Relaxed structures from a DFT study of the reaction Ni(CH2CHCH2)2* → Ni(CH2CHCH2)(CH2CHCH)* + H* on Ni-terminated δ-Ni2Si(100) (axes b < a < c) precovered with 7.6 H per nm²

They can include metastable forms and reference structures, such as a clean host or a free molecule. Learned potentials proposed many of the starting structures, and made any amorphous part.

A slab (H8Ni48Si24), relaxed in rev-vdW-DF2 with the first 32 atoms held:
80
Lattice="10.2355 0 0 -0.551 10.2207 0 0 0 22.5" pbc="T T F"
Ni 0.311 1.679 6
Ni 7.85 4.234 6
Ni 5.154 6.789 6
Ni 2.457 9.344 6
Ni 4.737 0.949 6.646
Ni 2.041 3.504 6.646
Ni 9.58 6.059 6.646
Ni 6.883 8.614 6.646
Si 9.008 0.055 6.872
Si 6.311 2.61 6.872
Si 3.615 5.165 6.872
Si 0.918 7.72 6.872
Si 2.542 1.332 7.232
Si -0.155 3.887 7.232
Si 7.384 6.443 7.232
Si 4.687 8.998 7.232
Ni 8.507 2.226 7.459
Ni 5.81 4.782 7.459
Ni 3.114 7.337 7.459
Ni 0.417 9.892 7.459
Ni 6.777 0.401 8.104
Ni 4.081 2.956 8.104
Ni 1.384 5.511 8.104
Ni 8.923 8.067 8.104
Ni 0.762 2.154 8.508
Ni 8.3 4.709 8.508
Ni 5.604 7.264 8.508
Ni 2.907 9.819 8.508
Ni 9.268 0.329 9.154
Ni 6.571 2.884 9.154
Ni 3.874 5.439 9.154
Ni 1.178 7.994 9.154
Si 4.99 1.211 9.295
Si 2.285 3.78 9.326
Si 7.146 8.875 9.339
Si 9.833 6.331 9.364
Si 8.757 2.483 9.741
Si 6.054 5.048 9.743
Si 3.358 7.595 9.774
Si 0.66 10.146 9.787
Ni 2.785 1.596 9.953
Ni 0.076 4.142 9.951
Ni 7.62 6.683 9.972
Ni 4.94 9.256 9.955
Ni 1.798 6.005 10.524
Ni 9.359 8.498 10.52
Ni 7.285 0.852 10.568
Ni 4.515 3.461 10.551
Ni 7.839 4.223 11.012
Ni 0.277 1.732 11.059
Ni 5.146 6.746 11.076
Ni 2.498 9.329 11.101
Ni 4.715 0.925 11.517
Ni 2.019 3.503 11.56
Ni 9.553 6.002 11.617
Ni 6.85 8.582 11.569
Si 6.319 2.607 11.88
Si 3.576 5.091 12.095
Si 0.848 7.669 12.189
Ni 0.379 9.881 12.223
Si 8.382 10.212 12.169
Si 2.483 1.332 12.278
Si -0.167 3.879 12.303
Si 7.372 6.401 12.314
Si 4.676 8.931 12.296
Ni 3.084 7.282 12.398
Ni 8.455 2.192 12.567
Ni 5.778 4.712 12.559
Ni 6.67 0.425 12.942
Ni 4.106 2.858 12.933
Ni 1.413 5.526 12.946
Ni 8.898 8.046 12.856
H 5.192 1.425 13.138
H 9.294 3.123 13.587
H 6.637 5.591 13.593
H 2.405 6.596 13.719
H 7.675 1.443 13.805
H 2.988 2.045 13.776
H 5.052 3.921 13.801
H 5.367 9.496 13.79
